Simulation summary

## orthorhombic Zr$_6$N$_2$O in Pnnm, neutral boron interstitial (B$_{i}$), 36-atom supercell
BEEF-vdW results
density of states within about 0.4 eV of the Fermi level: 0.636 states/eV per atom

## rhombohedral RuRh$_2$Pd(11$\bar{2}$0) in R$\bar{3}$m, film 4.0 angstroms in thickness
r²SCAN results
mean distance to the nearest neighbour: 2.539 Å
distance between the film's outermost nuclei: 2.694 Å
shortest distance between two atoms: 2.378 Å

## trigonal TiWP$_2$ in P$\bar{3}$m1, zirconium incorporated on the tungsten sublattice (Zr$_{W}$), sublattice concentration 1/9
GAM results
remark: doubtful: it relaxed to a cell whose proportions differ from the given one's by over 8%
density of states within about 0.4 eV of the Fermi level: 0.403 states/eV per atom

## monoclinic Ta$_7$WC$_4$ in Pm, molybdenum incorporated on the tantalum sublattice (Mo$_{Ta}$) (site 5 of 7), sublattice concentration 1/14
GGA-PBEsol results
substitution energy: 0.80 eV

## orthorhombic AgCu$_7$ in Fmmm, zinc incorporated on the silver sublattice (Zn$_{Ag}$), sublattice concentration 1/4
PET-OMAD-S (machine-learned potential) results
substitution energy: -0.67 eV

## hexagonal Zr4InSiC2 in P-6m2, neutral indium-site vacancy, 32-atom host supercell
r²SCAN+D3(BJ)-ATM results
density of states within about 0.4 eV of the Fermi level: 0.414 states/eV per atom

## tetragonal ScRuNiSi$_2$ in I$\bar{4}$m2, neutral silicon-on-nickel antisite (Si$_{Ni}$), pure-element reservoirs, 25-atom supercell
PET-OMat-S (machine-learned potential) results
defect formation energy: 1.45 eV

## V3Mo in Fm-3m, Ti substituting for Mo, 1 in 8
GGA-PBEsol results
density of states within about 0.4 eV of the Fermi level: 1.398 states/eV per atom

## Li3WO3F3 in R3
r²SCAN results
remark: doubtful
mean electron mass: 6.80 m_e

## monoclinic Na$_2$LaSbS$_4$ in P2/m
PET-OMAD-S (machine-learned potential) results
volume: 23.6 Å³/atom

## distrontium divanadate, (110) film, thickness ≈ 12 Å, indices referred to the ordered cell, Se substituted for the outermost O
r²SCAN results
electron affinity: 4.20 eV

## tetragonal CsKS(100) in P4/nmm, film 7.6 angstroms in thickness
r²SCAN+D3(BJ) results
electron affinity: 1.05 eV

## hexagonal Hf$_2$Mn$_3$Fe in P6$_3$/mmc
GGA-PBEsol results
remark: without LO-TO splitting
top optical phonon: 320 cm-1

## orthorhombic LiCaBi(100) in Pnma, film 15.4 angstroms in thickness
r²SCAN+D3(BJ)-ATM results
ionization energy: 3.48 eV

## tetragonal BaTiNiAs$_2$ in I$\bar{4}$m2
r²SCANh results
calculated widest gap near the Fermi level: 0.450 eV
calculated gap between filled and empty levels: 0.450 eV

## rhombohedral Y$_2$Sc$_2$GaN$_5$ in R3m, zirconium incorporated on the scandium sublattice (Zr$_{Sc}$) (site 2 of 2), sublattice concentration 1/6
r²SCAN results
lattice constant a: 3.274 Å
lattice constant c: 39.65 Å
mean distance from the doped site to its 6 nearest neighbours: 2.263 Å
change in volume per atom: 0.107 %

## trigonal TiVN(11$\bar{2}$0) in P3m1, film 8.7 angstroms in thickness
r²SCAN results
density of states within about 0.2 eV of the Fermi level: 0.535 states/eV per atom
spin polarisation near the Fermi level: 12.24 %
largest spin moment on one atom: 1.410 μB

## tetragonal Fe$_4$Rh$_5$Cu(101) in P4/mmm, film 11.7 angstroms in thickness
HSE results
net moment: 1.92 μB/atom

## Mn5Si3-type Y$_5$Si$_3$, cadmium incorporated on the silicon sublattice (Cd$_{Si}$), sublattice concentration 1/18
HSE results
substitution energy: 1.97 eV

## cubic cadmium hexafluorozirconate(001) in Fm$\bar{3}$m, film 8.4 angstroms in thickness
r²SCAN results
surface energy: 0.30 J/m2

## monoclinic CaNi$_4$Al$_8$ in C2/m, neutral nickel vacancy (V$_{Ni}$), 26-atom supercell
r²SCAN results
density of states within about 0.4 eV of the Fermi level: 0.335 states/eV per atom

## trigonal SnGe$_2$STe$_2$ in P3m1, neutral sulfur vacancy (V$_{S}$), 24-atom supercell
LDA results
net spin moment of the cell: 0.006 μB
largest spin moment on one atom: 0.001 μB

## TiNb4 in C2/m, (100) surface, 6.7 Å film
r²SCAN results
calculated band gap: 0.00 eV

## monoclinic Pt$_5$Pd$_7$ in Cm, silver incorporated on the palladium sublattice (Ag$_{Pd}$) (site 4 of 7), sublattice concentration 1/21
r²SCAN results
density of states within about 0.4 eV of the Fermi level: 1.515 states/eV per atom

## tetragonal Nb$_2$Pd$_9$Zn in P4/mmm, neutral zinc-on-niobium antisite (Zn$_{Nb}$), 24-atom supercell
GGA-PBEsol results
remark: doubtful: the average over energy may be far from the value at the Fermi level itself, and can even change the other way
density of states within about 0.4 eV of the Fermi level: 0.549 states/eV per atom

## orthorhombic Zr$_4$AlN$_2$ in Cmcm, chlorine incorporated on the nitrogen sublattice (Cl$_{N}$), sublattice concentration 1/8
r²SCAN results
lattice constant a: 3.416 Å
lattice constant b: 11.33 Å
lattice constant c: 11.79 Å
mean distance from the doped site to its 6 nearest neighbours: 2.529 Å
change in volume per atom: 2.862 %

## TiNb2Mo3 in Amm2, (110) surface, 7.8 Å film
r²SCAN results
work function: 3.77 eV

## rhombohedral ZrSc$_{15}$Pt$_8$Zn$_4$ in R3m
r²SCAN results
lattice constant a: 9.236 Å
lattice constant c: 22.44 Å

## tetragonal NaTaN$_2$ in I$\bar{4}$2d
HSE results
mean electron mass: 0.71 m_e

## hexagonal Rh$_6$BSn$_4$ in P6$_3$/mmc, neutral rhodium vacancy (V$_{Rh}$), 44-atom supercell
HSEsol results
density of states within about 0.4 eV of the Fermi level: 0.211 states/eV per atom

## ScPtAgIn, (110) film, about 12 Å thick, with gold in place of the outermost silver
GGA-PBEsol results
mean distance to the nearest neighbour: 2.764 Å
height between the outermost atoms: 9.687 Å
distance from a replaced site to the nearest atom of the rest of the film: 2.833 Å

## orthorhombic K$_2$Li$_4$AsSb in Pmm2, germanium incorporated on the antimony sublattice (Ge$_{Sb}$), sublattice concentration 1/4
r²SCAN results
net spin moment of the cell: 1 μB
largest spin moment on one atom: 0.299 μB